Simulation summary

At the r2SCAN level, CuAl2S4 (Fd-3m) shows a bulk modulus B of 94 GPa.